Simulation summary

Mn-Fe-Co compound MnFe3Co, (010)-oriented film, thickness ≈ 8 Å, indices referred to the ordered cell, Ni substituted for the outermost Mn
functional: PBEsol
magnetic moment per atom: 2.04 μ_B/atom

K2CuO2 (I4/mmm)
functional: SevenNet-0 (machine-learned potential)
B_0: 31 GPa

Sc-Zr-Al compound ScZrAl (I4mm), (110) surface, d_slab = 11.1 Å
functional: MVS
vacuum work function: 3.64 eV

ordered LaP0.2As0.8 (Immm), (010) surface, d_slab = 12.2 Å
functional: PET-OMat-S (machine-learned potential)
surface energy per unit area: 0.56 J/m²

sodium silver phosphide Na2AgP (Cmcm), neutral Ag interstitial (Ag_{i}), 32-atom host supercell, chemical potentials taken from the elemental phases
functional: SevenNet-0 (machine-learned potential)
E_form: 0.97 eV

Pt2Cu5Ge (Pbam), (100) surface, 5.2 Å film
functional: HSE06
calculated bandgap energy: 0.00 eV

ScZrRuFe (F-43m), (110) surface, 8.9 Å film
functional: r2SCAN
remark: doubtful
vacuum work function: 4.11 eV

calcium platinum antimonide CaPtSb (Pnma)
functional: HSE06
mean density of states in a window of roughly ±0.4 eV centred on E_F: 0.317 states/eV per atom